Simulation summary

| crystal | symmetry | case | method | remark | net magnetization [μ_B/atom] |
|---|---|---|---|---|---|
| CrMn5GaGe | Amm2 | +5.4% shear strain between [001] and [010] | SCAN | doubtful | 0.96 |
| AgAlPtRu | P4̄3m, cubic | - | PBEsol | doubtful | 0.10 |
| CdFe₃Sn | R3m, rhombohedral | +1.5% isotropic strain within the (0001) plane | PBE | - | 1.30 |
| Cu2CoVF7 | Imma | - | PBE+U | - | 0.09 |